First-principles data

When an H atom (of a hydroxyl; nearest O at 1.001 and 2.83 Å; its O has Ga at 1.86 Å (which has 4 O), In at 2.11 Å (6 O)) at interstitial H (charge -1; as a hydroxyl; nearest metals Ga at 2.2 Å, Ga at 2.3 Å, In at 2.7 Å, Ga at 3.3 Å and Ga at 3.6 Å) in amorphous ternary oxide containing indium and gallium in a mole ratio of 1 to 5 is calculated with HSE06 on r2SCAN geometries (remark: such values missed their lab check, which had only other elements; a learned potential made the glass; the structure isn't a minimum in HSE06; it may ionize in a larger cell; metals trap two of the electrons, and in HSE06 such forms are almost never as stable as charge +1), the quadrupolar coupling C_Q(²H) is 0.210 MHz and the η<sub>Q</sub> is 0.08.
When an H atom (neighbours In at 1.87 Å (which has 4 O), Zn at 1.91 Å (4 O); nearest O at 2.62 and 2.74 Å) at an O vacancy holding two H (charge +2; as one H on metal and a hydroxyl; the missing O was bonded to 2 In and 2 Zn; nearest metals In at 2.1 Å, Zn at 2.1 Å, Zn at 2.4 Å, In at 2.8 Å and Zn at 3.0 Å) in amorphous In-Zn oxide (In:Zn = 1:2) is calculated with HSE06 on r2SCAN geometries (remark: such values missed their lab check, which had only other elements; a learned potential made the glass), the quadrupolar coupling C_Q(²H) is 0.049 MHz and the η<sub>Q</sub> is 0.13.
We ran r2SCAN on an H atom (neighbours Zn at 1.64 Å (which has 4 O), Zn at 1.66 Å (3 O); nearest O at 2.58 and 2.62 Å) at interstitial H (charge -1; as H on metal; nearest metals Zn at 1.6 Å, Zn at 1.7 Å, Zn at 2.3 Å, Zn at 2.5 Å and Ga at 2.9 Å) in amorphous ternary oxide containing gallium and zinc in a mole ratio of 1 to 2 (remark: such values missed their lab check, which had only other elements; a learned potential made the glass; usually not the lowest form at this charge) and found that its quadrupolar coupling C_Q(²H) is 0.073 MHz and its η<sub>Q</sub> is 0.32.
We ran LAK on r2SCAN geometries on an H atom (of a hydroxyl; nearest O at 0.994 and 1.62 Å; its O has Ga at 1.91 Å (which has 4 O), Ga at 2.27 Å (6 O), In at 2.59 Å (6 O)) at an O vacancy holding two H (charge +2; as one H on metal and a hydroxyl; the missing O was bonded to 2 In and 1 Ga; nearest metals Ga at 1.9 Å, In at 2.3 Å, In at 2.4 Å, In at 3.4 Å and Ga at 3.5 Å) in amorphous In-Ga oxide (In:Ga = 1:2) (remark: such values missed their lab check, which had only other elements; a learned potential made the glass; includes a lasting rearrangement of the glass) and found that its quadrupolar coupling C_Q(²H) is 0.204 MHz and its η<sub>Q</sub> is 0.10.
We ran r2SCAN on an H atom (of a hydroxyl; nearest O at 0.973 and 2.08 Å; its O has Ga at 1.83 Å (which has 4 O), Ga at 2.06 Å (5 O)) at interstitial H (charge +1; as a hydroxyl; nearest metals Ga at 2.4 Å, Zn at 2.6 Å, Ga at 2.6 Å, Zn at 3.1 Å and Ga at 3.1 Å) in amorphous Ga-Zn oxide (Ga:Zn = 5:1) (remark: such values missed their lab check, which had only other elements; a learned potential made the glass; includes a lasting rearrangement of the glass) and found that its quadrupolar coupling C_Q(²H) is 0.271 MHz and its η<sub>Q</sub> is 0.10.
We ran r2SCAN on an H atom (neighbours Zn at 1.67 Å (which has 3 O), In at 1.93 Å (5 O); nearest O at 2.71 and 2.79 Å) at an O vacancy holding two H (charge 0; as two H on metals; the missing O was bonded to 3 In; nearest metals In at 1.9 Å, In at 2.3 Å, In at 2.4 Å, Zn at 3.2 Å and Zn at 3.3 Å) in amorphous ternary oxide containing indium and zinc in a mole ratio of 1 to 1 (remark: such values missed their lab check, which had only other elements; a learned potential made the glass; includes a lasting rearrangement of the glass) and found that its quadrupolar coupling C_Q(²H) is 0.063 MHz and its η<sub>Q</sub> is 0.29.
We ran HSE06 on r2SCAN geometries on an H atom (neighbours Zn at 1.81 Å (which has 4 O), Ga at 1.85 Å (5 O), Zn at 2.22 Å (4 O); nearest O at 2.44 and 2.53 Å) at interstitial H (charge -1; as H on metal; nearest metals Zn at 1.8 Å, Ga at 1.8 Å, Zn at 2.2 Å, Zn at 2.5 Å and Zn at 2.7 Å) in amorphous In-Ga-Zn-O (In:Ga:Zn = 1:1:4) (remark: such values missed their lab check, which had only other elements; a learned potential made the glass; usually not the lowest form at this charge; the sign means little, as η is near 1) and found that its quadrupolar coupling C_Q(²H) is -0.033 MHz and its η<sub>Q</sub> is 0.91.
We ran r2SCAN on an H atom (neighbours Zn at 1.67 Å (which has 4 O), In at 2.11 Å (5 O); nearest O at 2.63 and 2.79 Å) at an O vacancy holding one H (charge -1; as H on metal; the missing O was bonded to 2 In, 1 Ga and 1 Zn; nearest metals Ga at 1.8 Å, In at 2.1 Å, In at 2.2 Å, Zn at 2.2 Å and In at 3.5 Å) in amorphous In-Ga-Zn-O (In:Ga:Zn = 5:1:3) (remark: such values missed their lab check, which had only other elements; a learned potential made the glass; it may ionize in a larger cell; metals trap two of the electrons, and in HSE06 such forms are almost never as stable as charge +1) and found that its quadrupolar coupling C_Q(²H) is 0.061 MHz and its η<sub>Q</sub> is 0.07.